{"compound": "GaAs", "system": "H in an interstitial position paired with the As vacancy, charge +2, C3v symmetry, local vibrational mode: the 2nd highest of 2, a bend or wag of H across its bond to Ga, 2-fold degenerate", "method": "r²SCAN", "H→D isotope shift of the defect's harmonic vibrational frequency [1/cm]": -146.9, "harmonic frequency ratio r = ω(H)/ω(D) for deuterium substitution of the defect's hydrogen": 1.391}
{"compound": "GaN", "system": "B substituting for Ga paired with B substituting for Ga, charge +1, C1 symmetry, local vibrational mode: the highest of 13 found about its light atoms", "method": "r²SCAN", "remark": "further local modes may be missing", "Δω_harm (¹¹B → ¹⁰B, both defect B atoms) [1/cm]": 31.6}